Simulation summary

dimerized Si(100) (2×1) carrying 0.8 Cl atoms/nm² on former H sites of an adlayer of one H per dimer atom, recoil ejection of SiCl from the surface, SiCl group with 3 Si–Si bonds to the solid and its Si at 1.94 Å below the outermost atom, launched as a whole along the outward normal, 1.18 nm² surface cell, T = 0 K
functional: DFT (r2SCAN)
mean length of its Si-Si bonds to the surface (before the kick): 2.37 Å
Si-Cl bond length within the group (before the kick): 2.08 Å
Σq_Bader of the group before the kick: -0.19 e